Simulation summary

We ran HSE06 on LiAuMoSe4 in I-4 and found that its calculated minimum direct energy gap is 0.567 eV.

When Pd3HgO6 in Cmmm is calculated with r2SCAN, the average volume per atom is 11.7 Å³/atom.